## khatyrkite (CuAl2), Ge substituting for Cu
PBEsol results
remark: not checked against measurements
lowest principal value of the elastic dipole (positive if it expands the crystal): 4.2 eV
middle principal value of the elastic dipole (positive if it expands the crystal): 4.2 eV
highest principal value of the elastic dipole (positive if it expands the crystal): 8.1 eV

## (2×1) Si(001) with H termination everywhere else, band of the antisymmetric Ge-H stretch of GeH3 bonded to Si (4 modes per cell) at the reacting site after the step Ge2H6(g) → GeH3* + GeH3* (at the two atoms of one dimer (bare Si and bare Si)), 2.4 nm² cell
rev-vdW-DF2 results
remark: the product may have lower forms
mean length of the stretching bonds: 1.542 Å

## the gas-phase dissociative ionization e⁻ + GeH(OH)3 → Ge(OH)3 + H⁺ + 2 e⁻
PBE0-D3(BJ)//ωB97X-D3(BJ) results
remark: not checked against measurements
thermochemical threshold energy at 0 K: 16.99 eV

## Rh(111) (clean surface), Cl atom (in Cl5W; bonded to W) of reacted WCl6 (split into Cl5W (on Rh) and Cl (on Rh)), coverage 1.01 per nm²
r2SCAN ΔSCF on r2SCAN+rVV10 geometries results
remark: its lab check passed, but had no case like this; other products may be lower; a charge-transfer final state, so the main line may lie higher
core-level Cl 2p3/2 binding energy (from the Fermi level, calibrated to one measured line): 197.62 eV

## zinc-blende ZnSe, Sn substituting for Zn, charge +2, no free-carrier scattering, 1e20 defects/cm³
PBEsol (partly with r2SCAN force constants) + T-matrix and Boltzmann transport results
remark: the same calculation in r2SCAN missed its lab check on dopants that give free carriers; the change in the bonds probably reaches beyond the atoms calculated
mean phonon-defect scattering rate from the mass change alone (0.5 THz): 0.014 ns⁻¹
mean phonon-defect scattering rate from the mass change alone (1 THz): 0.45 ns⁻¹
mean phonon-defect scattering rate from the mass change alone (1.5 THz): 11 ns⁻¹
mean phonon-defect scattering rate from the mass change alone (2 THz): 15 ns⁻¹
mean phonon-defect scattering rate from the mass change alone (3 THz): 5.4 ns⁻¹

## isolated Ca⁰–La⁰ atom pair, lowest electronic state found, head-on collision, by centre-of-mass energy
scalar-relativistic PBE0 results
remark: not checked against measurements
distance of closest approach (at 1000 eV): 0.607 Å
distance of closest approach (at 3000 eV): 0.4224 Å

## the 180° domain wall on (10-10) in wurtzite AlN, the zigzag inversion boundary IDB*, at +3% biaxial strain across the polar axis
r2SCAN+rVV10 results
remark: this method missed its lab check
expansion across the wall: 4 pm

## monoclinic HfO2 (space group P21/c), In on Hf's site next to a vacancy of O, charge -1, on the O site with 3 Hf at 2.04 to 2.14 Å, atom: Hf with 6 O at 2.00 to 2.23 Å, 2.2 Å from the defect
HSE06 ΔSCF on r2SCAN geometries results
remark: such values missed their lab check, which had only other elements; the frozen core may make Hf's shifts 10 to 20% too large
core-level Hf 4f binding-energy shift (relative to the perfect crystal): -0.49 eV

## a Ge dangling bond (backed by two Ge and one O) with added H near the interface of SiO2 on Ge(001), 0.6 Å into the Ge from interface 1
HISS results
remark: one site in one model; shallow levels aren't counted; a lower structure may be missing
stable charge across the gap of Ge: 0.00 e

## the reaction RuO3(OH)* → RuO4* + H* on Ru(10-15)
RPBE//rev-vdW-DF2 results
activation barrier from the adsorbed reactant: 1.08 eV

## β-Si3N4, Ge substituting for N, on the N site with 3 Si neighbours at a mean 1.74 Å, net spin 0 μB at charge +3 and 1 μB at charge +2, in a metastable form at charge +2
HSE06 results
remark: it has rearranged away from the named sites; one charge is never the lowest (negative U); such barriers missed their lab check, and real ones can be far lower
classical capture barrier from the configuration-coordinate curves (hole capture at charge +2): 0.00 eV
Marcus capture barrier (hole capture at charge +2): 0.00 eV

## (110) surface of molybdenum with a 2×1 superstructure of oxygen in threefold hollows at half-monolayer coverage, N atom (bonded to 2 C and Zr, and to Mo of the surface) of intact adsorbed Zr(NMe2)4, coverage 0.89 per nm²
r2SCAN on r2SCAN+rVV10 geometries results
remark: partly dissociated, with a bond stretched by over 18%
Bader charge of N (ground state): -1.25 e
Bader charge of N (with the core hole, counting its charge): -1.20 e
adsorbate's gain of Bader electrons with the core hole (which overstates the charge transfer): 0.49

## amorphous InGaZnO4, O atom (bonded to 2 Ga and 1 Zn; 3.73 Å from the defect) at interstitial H (charge +1; as a hydroxyl; nearest metals Ga at 2.5 Å, Ga at 2.6 Å, In at 2.6 Å, Ga at 2.9 Å and Zn at 3.1 Å)
r2SCAN results
remark: such values missed their lab check; a learned potential made the glass
quadrupole coupling C_Q of ¹⁷O: 4.71 MHz
field-gradient asymmetry η: 0.64

## amorphous SiO2 with 4.1 OH per nm², reaction O-H* + HfCl4 → O-HfCl3* + HCl at a full inhibitor layer of butyltrihydroxysilane (bound by Si(nBu)(OH)3 + H* → SiC4H11O2* + H2O; 2.8 per nm²), 1.45 nm² cell, gas at 10 Pa
transition-state theory on ωB97M-V//r2SCAN+rVV10 results
remark: not checked against measurements; one patch of a glass that a learned potential made; the slab has a lower form; with estimated vibrations
log10 of the rate constant of the reaction from the adsorbed state in s⁻¹ (250 °C): -0.7

## hydrogenated amorphous silicon-carbon alloy (a-SiC:H) with 42 at.% H (model composition Si40C44H60), one Ar atom, at one cell's lowest site, centred 2.26 Å from the nearest atom of the undisturbed glass, closest contact Ar to H 2.44 Å
PBE0-D3(BJ) on r2SCAN+rVV10 geometries results
remark: not checked against measurements; the glass is a bond-switching model
solution energy (from the free gas, negative if bound): 0.05 eV

## wurtzite-type Al0.75Sc0.25N with lanthanum substituted on 16.7% of the cation sites, (0001) film at +2% biaxial strain, one quasi-random Al28Sc12La8N48 cell
PBEsol results
remark: not checked against measurements
lattice constant a: 3.435 Å
lattice constant c: 5.054 Å

## 4H-SiC (space group P63mc), Pb on Si's site, 4H polytype, hexagonal (h) Si site, neutral
PBEsol (partly with r2SCAN force constants) + T-matrix results
remark: not checked against measurements; from a small supercell, whose images affect the defect strongly
resonant phonon-scattering frequency: 3.2 THz

## B2 RuAl (space group Pm-3m), Nb on Ru's site
PBEsol results
remark: not checked against measurements
relaxation volume: 6.8 Å³
slope of the formation energy with tensile biaxial strain in the (001) plane: -98 meV/%
slope of the formation energy with tensile strain under uniaxial stress along [100]: -33 meV/%

## polar orthorhombic (Pca21) Hf0.5Zr0.5O2, stress-free, one quasi-random Hf16Zr16O64 cell
r2SCAN results
mean static permittivity (at fixed strain): 23.6
static permittivity along the long axis a (at fixed strain): 20.5
static permittivity along b (at fixed strain): 25.8
static permittivity along the polar axis c (at fixed strain): 24.6

## AlCl3F(ads) → AlCl3(ads) + F(ads) on IrAl(110) with mixed Al/Ir termination
harmonic transition-state theory on r2SCAN+rVV10//rev-vdW-DF2 results
remark: the same calculation in rev-vdW-DF2 missed its lab check on barriers; a lower path, on which other bonds change too, may exist; only an estimate, as no saddle converged
log10 of the forward rate constant in s⁻¹ (200 °C): 2.4
log10 of the forward rate constant in s⁻¹ (300 °C): 4.2
log10 of the forward rate constant in s⁻¹ (400 °C): 5.5
log10 of the backward rate constant in s⁻¹ (300 °C, per site at unit coverages): 7.9

## Td-NbIrTe4 (space group Pmn2_1), r2SCAN structure, axes a < b < c
r2SCAN + spin-orbit coupling + Boltzmann transport with a constant mean free path results
remark: the same calculation in r2SCAN missed its lab check; without dispersion, so weakly bound layers or chains may lie too far apart; its Fermi surface is small, so slight doping could change this greatly; so anisotropic that a polycrystal's value can lie far from the mean
ordinary weak-field Hall coefficient at 295 K (negative if electron-like) (field along a): 214 ×10⁻¹⁰ m³/C
ordinary weak-field Hall coefficient at 295 K (negative if electron-like) (field along b): 124 ×10⁻¹⁰ m³/C
ordinary weak-field Hall coefficient at 295 K (negative if electron-like) (field along c): -216 ×10⁻¹⁰ m³/C
ordinary weak-field Hall coefficient at 295 K (negative if electron-like) (averaged over directions): 40.8 ×10⁻¹⁰ m³/C

## tetragonal (P42/nmc) ZrO2 with Te on 6.25% of the cation sites, stress-free, one quasi-random Zr30Te2O64 cell
r2SCAN+rVV10 results
mean Born effective charge of Te: 5.50 e
mean Born effective charge of Zr: 5.47 e
mean Born effective charge of O: -2.73 e

## wurtzite AlN with Be on 16.7% of the cation sites and Hf on 16.7% of the cation sites, stress-free, one quasi-random Al32Be8Hf8N48 cell
r2SCAN results
longitudinal sound speed along c at open circuit: 7.98 km/s

## aqueous-phase oxidation of Ge(OH)2F-SiH3 (a cluster representing SiGe) at the Ge-Si bond by the HO2⁻ ion, 3 further explicit waters, etchant at 1 mol/L, multistep oxidation
LC-ωPBE-D3(BJ)/SMD//B3LYP-D4 results
remark: this method missed its lab check
Gibbs energy of the reactant complex relative to the separated reactants (25 °C): -8.0 kJ/mol
Gibbs energy of the first intermediate relative to the separated reactants (adduct, 25 °C): -21.4 kJ/mol
Gibbs energy of the second transition state relative to the separated reactants (Si-O forms and Ge-O breaks, 25 °C): 15.9 kJ/mol
Gibbs energy of the second intermediate relative to the separated reactants (with the bond whole, 25 °C): 5.1 kJ/mol
Gibbs energy of the third transition state relative to the separated reactants (Ge-Si breaks, 25 °C): 15.3 kJ/mol
Gibbs energy of the third intermediate relative to the separated reactants (with the bond broken and nothing in its place, 25 °C): -46.0 kJ/mol